First-principles data

With DFT-HSE06, we obtain for Cr6NiPt (No. 200) a computed bandgap of 0.00 eV. With SevenNet-l3i5 (machine-learned potential), we obtain for Nb2PtV3 (No. 65) a shear modulus (VRH average) of 34.65 GPa, an isotropic Young's modulus in the Voigt–Reuss–Hill (VRH) scheme of 97.92 GPa, a Poisson's ratio (Voigt–Reuss–Hill average) of 0.413, a v_L (polycrystal) of 4.958 km s⁻¹, a S-wave velocity of the polycrystalline material of 1.908 km s⁻¹ and an elastic-constant Debye temperature T_D of 258.3 K. Calculations on Hf3Pd4Si4 (No. 71) (on the lattice of Hf3Ni4Si4) with DFT-r2SCAN yield a density of states within about 0.4 eV of the Fermi energy of 0.240 states/eV per atom. With vdW-DF-cx, we obtain for BiGaHf2Pt2 (No. 31) (remark: doubtful: it includes the strain energy of another functional's geometry) an energy relative to the I-42d ordering of 2.744 meV/atom.